r2SCAN+rVV10 gives monoclinic Cs2MgTi5O12 (space group #5) a calculated band gap of 3.4 eV.
DFT-r2SCAN predicts that orthorhombic KPt4Ge (space group #63) has a formation energy of -0.3 eV atom⁻¹.
DFT-r2SCAN gives tetragonal BeIn2Te4 (space group #82) a formation energy of -0.5 eV atom⁻¹.
DFT-r2SCAN predicts that tetragonal TiNi2Cu (space group #139) has a net magnetization of 0.0 μB per atom.
DFT-r2SCAN gives cubic LiNiPd2 (space group #225) a calculated density of 8.85 g cm⁻³, a cohesive energy of 3.79 eV atom⁻¹ and a total density of states (TDOS) at E_F of 0.571 per eV per atom.
DFT-r2SCAN predicts that rhombohedral KNiP3O9 (space group #146) has a calculated density of 2.72 g cm⁻³ and a cohesive energy of 5.20 eV atom⁻¹.
DFT-HSE06 gives orthorhombic Cs3Mg2HgBi3 (space group #59) a calculated minimum direct band gap of 0.33 eV.
DFT-PBE gives EuY2Te4 (space group R-3m) a net magnetization of 1.0 μB per atom.